First-principles data

r2SCAN meta-GGA run on Sr6Ga2Al [No. 71] finished: Js = 0.015 T, DOS spin polarization at EF = 7 %
r2SCAN meta-GGA run on Na2W2O7 [No. 36] finished: shortest W–O bond length = 1.74 Å, shortest Na–O bond length = 2.38 Å
r2SCAN meta-GGA run on double perovskite Ca2GaNbO6 finished: electron effective mass for density of states calculations = 3.0 m₀, 300 K effective density of conduction-band states NC = 1.3e+20 cm^-3, splitting between the lowest and second-lowest conduction bands = 0.00 eV, hole effective mass mh* = 4.3 m₀, density of states effective mass of holes = 9.0 m₀, valence band effective density of states Nv at 300 K = 6.7e+20 cm^-3
r2SCAN meta-GGA run on Zr5In3Ga [No. 193] finished: electron occupation of the 4s subshell per gallium atom = 1.1, band center ε_4s − EF of occupied Ga states = -6.42 eV, electron occupation of the 4p subshell per gallium atom = 2.2, band center ε_4p − EF of occupied Ga states = -2.43 eV